S/Mo(110) at a coverage of 4.8 atoms/nm², recoil ejection of S from the surface, S knocked outward at 0° to the surface normal, no atom higher, 3 S-Mo bonds to the substrate, 0.84 nm² supercell at 0 K / RPBE on r2SCAN geometries (remark: the same calculation in r2SCAN missed its lab check on differences between elements' cohesive energies) / energy to remove a neutral S atom to infinity without relaxation 5.32 eV
heavily doped AlSb (F-43m) with 1.56% substitution of Sb by Si ([Si] = 2.7×10²⁰ cm⁻³), periodically arranged neutral impurities, cell dimensions from r2SCAN+rVV10 for the undoped crystal, no spin-orbit interaction / r2SCAN (remark: not checked against measurements) / valence band maximum minus Fermi energy for the pristine crystal with an equal number of holes in the rigid-band picture 0.110 eV / rigid-band density of states at the Fermi level of the undoped host at the same hole concentration 3.7e+21 per eV per cm³
sinoite (disilicon dinitride oxide), substitutional cobalt on the silicon site, charge -2, spin 3/2, about C1 symmetry, nucleus: Si with 1 O at 1.64 Å and 3 N at 1.64 to 1.74 Å, 2.98 Å from the atom with the most spin / HSE06 (remark: the isotropic part lacks core polarization) / ²⁹Si isotropic hyperfine coupling constant -0.94 MHz / axial spin-dipolar term b of the ²⁹Si A-tensor (A∥ = a_iso + 2b) -0.51 MHz
amorphous InGaZnO_x (In/Ga/Zn molar ratio 2/3/1), Ga atom (bonded to 4 O at 1.81 to 1.91 Å), melt-quench model no. 3, without defects / LAK on r2SCAN geometries (remark: such values missed their lab check; a learned potential made the glass) / ⁷¹Ga QCC (C_Q) 9.0 MHz
a-Ga-Zn-O (cation ratio Ga:Zn = 1:5), H atom (neighbours Zn at 1.67 Å (which has 2 O), Zn at 1.88 Å (3 O), Zn at 2.04 Å (4 O); nearest O at 2.52 and 2.64 Å) at an O vacancy holding two H (charge 0; as two H on metals; the missing O was bonded to 1 Ga and 3 Zn; nearest metals Zn at 1.6 Å, Ga at 2.0 Å, Zn at 2.2 Å, Zn at 2.3 Å and Ga at 3.3 Å) / HSE06 on r2SCAN geometries (remark: such values missed their lab check, which had only other elements; a learned potential made the glass) / NQCC C_Q for ²H 0.042 MHz / η (EFG) 0.70
α-cristobalite SiO2(101) with 4.9 single silanols per nm², reaction O-SnBr3* + NH3 → O-SnBr2(NH2)* + HBr (co-reactant's ligand exchange; following O-H* + SnBr4 → O-SnBr3* + HBr; the grafted Sn is bonded to one O of the surface), 1.63 nm² cell / transition-state theory on RPBE//r2SCAN+rVV10 (remark: r2SCAN+rVV10 missed its lab check on barriers) / log10(k/s⁻¹) from the adsorbed state at 400 °C 3.9
amorphous InGaZnO_x (In/Ga/Zn molar ratio 2/1/1), O atom (bonded to 1 In, 1 Ga and 1 Zn; 3.45 Å from the defect) at interstitial H (charge -1; as a hydroxyl; nearest metals Zn at 2.6 Å, In at 2.7 Å, In at 3.0 Å, In at 3.1 Å and In at 3.1 Å) / LAK on r2SCAN geometries (remark: such values missed their lab check; a learned potential made the glass; metals trap two of the electrons, and in HSE06 such forms are almost never as stable as charge +1; includes a lasting rearrangement of the glass) / ¹⁷O NMR quadrupolar coupling parameter C_Q 4.95 MHz
SiO₂/Si(001) (model 4), O atom (bonded to 2 Si at 1.63 to 1.64 Å with an angle of 130°; 2.0 Å from the defect's centre; 2.4 Å into the amorphous SiO2 from the interface) at a Si dangling bond (backed by three O) with added F (charge 0; 4.0 Å into the amorphous SiO2 from the interface) in a stack / PBEsol ΔSCF on HSE06 geometries (remark: atoms' shifts narrowly missed their lab check; one small model of the interface) / O 1s core-level shift with respect to the mean binding energy in the interior of a-SiO₂ without the defect -0.15 eV / initial-state part of ΔEB(O 1s) w.r.t. the mean EB of interior sites in amorphous SiO₂ with the defect absent 0.05 eV / O 1s CLS, screening part (ref. mean line inside defect-free a-SiO₂) -0.20 eV